Computed values

CaNiO<sub>3</sub> (space group P6<sub>3</sub>mc); r2SCAN+rVV10; formation energy: -1.92 eV per atom
RhAuCu<sub>4</sub> (space group Pmmm); PET-OMAD-S (machine-learned potential); formation energy: 0.03 eV per atom